Ca$_7$Zn$_{24}$GeO$_{32}$ (P1) by MS2 => formation energy -1.68 eV per atom
CuV3O8 (C2/m) by r2SCAN+rVV10 => formation energy -2.26 eV per atom
Co$_{21}$Ge$_2$B$_6$ (Fm$\bar{3}$m) by r2SCAN => formation energy -0.11 eV per atom
Sr6Cd5 (Immm) by r2SCAN => formation energy -0.28 eV per atom
Zn3P2S8 (I-4m2) by r2SCAN => formation energy -0.47 eV per atom
BaCaAl$_4$O$_8$ (Imm2) by HSE06 => formation energy -3.17 eV per atom
La$_2$Co$_3$ (Cmce) by r2SCAN => formation energy -0.02 eV per atom
sulvanite Cu$_3$NbTe$_4$ by r2SCANh => formation energy -0.41 eV per atom
Sc3V2Si3 (P63/mcm) by r2SCAN => formation energy -0.72 eV per atom
Ho$_3$IrGe$_3$ (C2/m) by r2SCAN => formation energy -1.00 eV per atom
O3-NaRhO$_2$ (R$\bar{3}$m) by r2SCAN => formation energy -1.37 eV per atom
Sm$_2$TlTe (R$\bar{3}$m) by r2SCAN+rVV10 => formation energy -1.09 eV per atom
CaHfIr$_2$ (P4/mmm) by r2SCAN => formation energy -0.79 eV per atom
Ni$_7$TiO$_{16}$ (P$\bar{3}$m1) by r2SCAN+U+rVV10 => formation energy -0.94 eV per atom
Sc$_3$Mg$_2$Os (P$\bar{3}$m1) by r2SCAN => formation energy -0.19 eV per atom
Ca$_2$MnF$_6$ (I4/mmm) by r2SCAN+U => formation energy -3.80 eV per atom